First-principles data

At the r²SCAN+rVV10 level, a substrate-free HfO₂ film 6 cation layers thick, cut parallel to the (101) plane of the tetragonal P42/nmc crystal (indexed on a 3.6 × 3.6 × 5.2 Å cell, bare, doped with 1 Si for Hf per 45 Å² cell, dopants in the outermost cation layer) (remark: not checked against measurements; the doped film is only metastable) shows a mean effective coordination number of Si of 4.0, a mean bond length of Si of 1.644 Å, a mean Bader charge of Si of 3.19 e and a mean change in the bond vectors far from the dopants of 0.03 Å.
According to r²SCAN+rVV10, an isolated slab with 6 metal-atom layers built from bulk ferroelectric Pca21 ZrO₂ in the (001) orientation (polar axis c, 1×2 cell, with 2 × (OH⁻ added on the positive face and H⁺ added on the negative face), doped with 1 Si for Zr per 53 Å² cell, dopants in the outermost cation layer at the polarization's negative face) (remark: not checked against measurements) has a mean effective coordination number of Si of 4.0, a mean bond length of Si of 1.638 Å, a mean Bader charge of Si of 3.21 e and a mean change in the bond vectors far from the dopants of 0.01 Å.